crystal; symmetry; system; theory; remark; result
MgO; Fm-3m; S on O's site, net spin 1 μB at charge +1 and 0 μB at charge 0; DD-r²SCAN; such values missed their lab check; "reorganization energy in charge state +1, from the optimized geometry of charge state 0 1.02 eV; Huang–Rhys factor S for relaxation in charge state +1 from the geometry of charge state 0 16; effective phonon frequency ħΩ for charge state +1 in the +1/0 configuration coordinate diagram 54 meV; reorganization energy in charge state 0, from the optimized geometry of charge state +1 1.15 eV; Huang–Rhys factor S for relaxation in charge state 0 from the geometry of charge state +1 17; effective phonon frequency ħΩ for charge state 0 in the +1/0 configuration coordinate diagram 60 meV"
interstitial S at the asymmetric 70° grain boundary (10 -6 -4 1)/(8 -6 -2 -9) in hcp Ru; -; site ranked 1 of 76 from the most stable by a learned potential, 0.99 solute atoms per nm²; DFT-r2SCAN; -; "minimum S-Ru distance 2.14 Å; Bader partial charge on the S solute -0.58 e; volume of the Voronoi polyhedron around the S solute 12.4 Å^3"